Computed values

LiVO₃ (lithium metavanadate) (R3c) by DFT (PBE) => E_form -2.3 eV atom⁻¹
TiV2C3 (P-3m1) by r2SCAN meta-GGA => E_form -0.7 eV atom⁻¹
ZrCl₂ (zirconium dichloride) (P2/m) by r2SCAN+D4 => E_form -1.9 eV atom⁻¹ [lab value: ZrCl2 (phase not stated): formation enthalpy -120 kcal/mol, or -1.73 eV/atom (single crystal, 298.15 K)]
AcTlTe₂ (Fm3̄m) by optB88-vdW => E_form -1.1 eV atom⁻¹
Ti₄H₅ (P4̄2m) by r2SCAN meta-GGA => E_form -0.5 eV atom⁻¹
Co₄Rb₂O₇ (C2) by r2SCAN+U => E_form -1.3 eV atom⁻¹
LaAuIn (P-62m) by DFT (PBE) => E_form -0.8 eV atom⁻¹
PtPoO₄ (Pnna) by r2SCAN+rVV10 => E_form -0.9 eV atom⁻¹